DFT results

When MnZn3Fe8O16 in P-4m2, no. 115 is calculated with PBE+U, the net magnetic moment μ is 1.25 μB/atom.
We ran WC on Rh2Cu in I4/mcm, no. 140 (under biaxial strain of +1% in the (100) plane) and found that its net magnetic moment μ is 0.54 μB/atom.